formula; system; method; Ru-N bond length in the transition state (breaking bond) [angstrom]; modulus of the imaginary harmonic frequency of the transition structure on a rigid slab [cm⁻¹]; net Bader charge of the adsorbate at the transition state [e]; zero-point energy correction to the forward activation energy [eV]
the reaction Ru(Me-amd)2(CO)* → Ru(Me-amd)(CO)* + Me-amd* on Al/Ru-terminated RuAl(110); Me-amd: N,N'-dimethylacetamidinate; rev-vdW-DF2; 2.97; 126; -1.58; -0.05